Calculated properties

1. substitutional Si on Al sites at the (101)[010] symmetric tilt grain boundary of θ-phase CuAl₂, Al substitutional site, 1.6 Å off the boundary plane, 1 solute/0.92 nm²: r2SCAN (remark: not checked against measurements; a lower structure of the clean boundary exists) segregation energy relative to a substitutional site in bulk CuAl₂ (negative = favorable segregation) 0.32 eV